First-principles data

LDA run on ZrCo6Ge4Si2 in P-6m2, no. 187 finished: near-Fermi-level density of states (DOS, window half-width ≈ 0.4 eV) = 0.702 states/eV per atom
r2SCAN+SOC run on Ta5CoRu5Pt in Imm2, no. 44, +6.75% [010]/[001] shear strain finished: near-Fermi-level density of states (DOS, window half-width ≈ 0.4 eV) = 0.680 states/eV per atom
GGA-PBEsol run on FePd8 in I4/mmm, no. 139, FM finished: near-Fermi-level density of states (DOS, window half-width ≈ 0.4 eV) = 1.074 states/eV per atom, spin polarisation of the electronic states near the Fermi level = -16.07 %, largest single-site spin moment (m_max) = 3.280 Bohr magnetons
r2SCAN+SOC run on Ta2NbW5 in Cmmm, no. 65 finished: near-Fermi-level density of states (DOS, window half-width ≈ 0.4 eV) = 0.520 states/eV per atom
GGA-PBEsol run on FeCo3Si2 in Cm, Cm order with 38% unlike pairs finished: near-Fermi-level density of states (DOS, window half-width ≈ 0.4 eV) = 0.858 states/eV per atom, spin polarisation of the electronic states near the Fermi level = -29.32 %, largest single-site spin moment (m_max) = 2.553 Bohr magnetons, total energy with respect to the C2/m configuration with 47% unlike-atom pairs = 8.618 meV/atom
GGA-PBEsol run on Zr2MnCu in Immm, no. 71, +3% isotropic strain within the (001) plane finished: near-Fermi-level density of states (DOS, window half-width ≈ 0.4 eV) = 0.946 states/eV per atom, energy relative to the unstrained structure = 17.13 meV/atom, average in-plane normal stress (+ tensile, − compressive) = 5.902 GPa
r2SCAN+SOC run on W2O5 in C2/c, no. 15, -2% isotropic strain within the (001) plane finished: near-Fermi-level density of states (DOS, window half-width ≈ 0.4 eV) = 0.326 states/eV per atom
GGA-PBEsol run on AgCuHgGeSe4 in Ama2, no. 40, +2.4% uniaxial deformation along [100], cell otherwise fixed finished: near-Fermi-level density of states (DOS, window half-width ≈ 0.4 eV) = 0.425 states/eV per atom, energy relative to the unstrained structure = 4.017 meV/atom, tension-positive uniaxial stress = 2.248 GPa